{"formula": "ruthenium monosilicide (RuSi)", "sg": "#221", "case": "under a constant hydrostatic tension of 2 GPa, in shear on (110) along [001], other stresses relaxed, stress and strain counted from the hydrostatic state", "xc": "r2SCAN", "separation of the ruthenium–silicon neighbours most extended by the load when sheared to 0% strain [angstrom]": 2.529, "separation of the ruthenium–silicon neighbours most extended by the load when sheared to 1.4% strain [angstrom]": 2.546, "separation of the ruthenium–silicon neighbours most extended by the load when sheared to 3.5% strain [angstrom]": 2.572, "separation of the ruthenium–silicon neighbours most extended by the load when sheared to 7% strain [angstrom]": 2.622, "separation of the ruthenium–silicon neighbours most extended by the load when sheared to 10.5% strain [angstrom]": 2.679}